low-cristobalite SiO$_{2}$(101) with 4.9 NH$_{2}$ per square nanometre, etch step (*O)3SiF + HF(g) + HF(g) → (*O)2SiF2 + *OH + HF(g) (HF breaking the Si-O back bond, with a second HF as the proton's relay), cell area 1.63 nm² by HSE06-D3(BJ)//r²SCAN+rVV10 with a CCSD(T) cluster correction (remark: not checked against measurements; a better way to the gas may need less; the surface is metastable, as it has a lower form) => desorption energy E$_{des}$ of the volatile product 0.53 eV